First-principles data

Q: What does HSE06 hybrid DFT give for Ba3WO6 (tribarium tungstate) (R-3, rhombohedral)?
A: The theoretical Eg is 4.43 eV.

Task: estimate the HSE06 hybrid DFT result for a neutral Ti monovacancy in ZrTi2In5 (I4/mmm, tetragonal) (32-atom cell).
Answer: D(E) averaged from about 0.4 eV below to about 0.4 eV above EF 0.394 states/eV per atom

Task: estimate the TM result for Sr2TiPd3As4 (P-4m2, tetragonal).
Answer: D(E) averaged from about 0.4 eV below to about 0.4 eV above EF 0.474 states/eV per atom

Q: What does r2SCAN+D3(BJ)-ATM give for the (100) surface plane of K2HgSeTe (P2_1/m, monoclinic) (15.9 Å film)?
A: The CBM depth below vacuum is 2.75 eV.

Task: estimate the r2SCAN meta-GGA result for the (110) surface plane of CaMgLaAg (P4mm, tetragonal) (5.3 Å film).
Answer: surface formation energy 0.73 J m⁻²

Task: estimate the HSE06 hybrid DFT result for Hf substituting for Zr in Ba3Zr2TaO9 (P-3m1) (1 in 4).
Answer: substitutional energy -0.08 eV

Task: estimate the MACE-MPA-0 (machine-learned potential) result for the (010) surface of Ru2Co3Ni2 (Cm) (3.6 Å film).
Answer: surface formation energy 2.34 J m⁻²

Task: estimate the DFT (PBEsol) result for Ga substituting for Fe in rhombohedral BiFeO3 (R3c) (1 in 8).
Answer: theoretical largest energy gap near the Fermi level 0.821 eV and theoretical energy gap between occupied and unoccupied states 0.821 eV

Task: estimate the DFT (PBEsol) result for the (001) surface plane of CrIr4 (I4/m, tetragonal) (9.4 Å film).
Answer: D(E) averaged from about 0.2 eV below to about 0.2 eV above EF 1.119 states/eV per atom, spin polarisation near the Fermi level 10.62 % and largest on-site spin moment 2.580 μ_B

Q: What does DFT (PBEsol) give for a Sn dopant on an As site in In2Ga2N3As (P3m1, trigonal) (1 in 4) (remark: doubtful)?
A: The D(E) averaged from about 0.4 eV below to about 0.4 eV above EF is 0.114 states/eV per atom.

Task: estimate the HISS result for WP2 (tungsten diphosphide) (Cmc2_1, orthorhombic).
Answer: D(E) averaged from about 0.4 eV below to about 0.4 eV above EF 0.114 states/eV per atom

Task: estimate the DFT (PBEsol) result for the (100) surface plane of Y4SiSe3 (I4/mmm, tetragonal) (5.7 Å film) (remark: doubtful).
Answer: D(E) averaged from about 0.2 eV below to about 0.2 eV above EF 0.404 states/eV per atom

Q: What does DFT-LDA give for the (10-10) surface of SrNiCu2Ga4 (R-3m) (5.9 Å film) (remark: doubtful: it includes the strain energy of another functional's geometry)?
A: The surface formation energy is 1.27 J m⁻².

Q: What does DFT (PBEsol) give for a neutral Al monovacancy (next to 2 As and 2 Sb) in Ga3Al3As2Sb4 (Pmm2, orthorhombic) (24-atom cell, from the pure elements) (remark: doubtful)?
A: The energy of formation is 2.34 eV.

Task: estimate the BEEF-vdW result for W2MoGe2Si4 (I4mm).
Answer: D(E) averaged from about 0.4 eV below to about 0.4 eV above EF 0.170 states/eV per atom

Q: What does HSE06 hybrid DFT give for the (010) surface plane of Ba2CN2I2 (C2/m, monoclinic) (11.9 Å film)?
A: The average nearest-neighbour interatomic distance is 2.266 Å, the distance between the top and bottom atomic planes of the slab is 10.50 Å and the shortest interatomic distance d_min is 1.226 Å.

Task: estimate the MACE-MPA-0 (machine-learned potential) result for Rb2KAs (Cmcm).
Answer: volume per atom 41.4 Å3/atom

Q: What does HSE03+SOC give for PdPt3Au2Zn2 (I4mm, tetragonal)?
A: The theoretical Eg is 0.00 eV.

Q: What does r2SCAN meta-GGA give for a Zn dopant on an Al site (4-fold site) in CaPtAl4 (P2_1/m, monoclinic) (1 in 16)?
A: The substitutional energy is 0.57 eV.

Q: What does DFT (PBEsol) give for the (11-20) surface plane of VMoMnFeAl (R3m, rhombohedral) (4.1 Å film)?
A: The D(E) averaged from about 0.2 eV below to about 0.2 eV above EF is 1.180 states/eV per atom.

Task: estimate the HSE06 hybrid DFT result for the (10-10) surface plane of Au2Cu (P-62m, hexagonal) (6.5 Å film).
Answer: workfunction 4.93 eV

Task: estimate the HISS result for Hg2Zn3SeTe4 (R3m, rhombohedral).
Answer: electron band mass 0.08 mₑ

Task: estimate the HSE06+D3(BJ) result for a sheet of Zr2VS4Te2 (Cm) (1 layer) (remark: doubtful).
Answer: workfunction 5.99 eV

Q: What does r2SCAN meta-GGA give for a Ba dopant on a La site (14-fold site) in La3Ir2 (R-3, rhombohedral) (1 in 18)?
A: The substitutional energy is 1.00 eV.

Task: estimate the evGW@r2SCAN result for KYSiS4 (P2_1, monoclinic).
Answer: theoretical Eg 5.06 eV

Q: What does CHGNet 0.3.0 (machine-learned potential) give for the (100) surface plane of Ba2Fe2OSe2F2 (I4/mmm, tetragonal) (8.2 Å film)?
A: The surface formation energy is 0.37 J m⁻².

Task: estimate the HSE06 hybrid DFT result for a (010) film of CdNiF4 (about 10 Å thick ({110} on the underlying tetragonal axes), with H for the outermost F) (remark: doubtful).
Answer: VBM depth below vacuum 5.68 eV

Q: What does HSE06 hybrid DFT give for EuHgSnS4 (Ama2, orthorhombic)?
A: The D(E) averaged from about 0.4 eV below to about 0.4 eV above EF is 0.018 states/eV per atom and the largest on-site spin moment is 6.926 μ_B.

Task: estimate the DFT (PBEsol) result for the (11-20) surface plane of Sc4RhInGa2 (R-3m, rhombohedral) (4.7 Å film).
Answer: workfunction 3.45 eV

Task: estimate the r2SCAN meta-GGA result for Y2Co3Al (R-3m, rhombohedral) (remark: doubtful: it includes the strain energy of another functional's geometry).
Answer: E_f -0.15 eV atom⁻¹

Task: estimate the r2SCAN meta-GGA result for an Au dopant on a Pd site in Hf2FePdCu2Al2 (Pmm2, orthorhombic) (1 in 4).
Answer: D(E) averaged from about 0.4 eV below to about 0.4 eV above EF 0.403 states/eV per atom, total spin magnetic moment of the cell 0.000 μ_B and largest on-site spin moment 1.970 μ_B

Q: What does DFT (PBEsol) give for a K dopant on a Ba site in monoclinic barium bismuthate (C2/m, monoclinic) (1 in 6)?
A: The D(E) averaged from about 0.4 eV below to about 0.4 eV above EF is 0.126 states/eV per atom.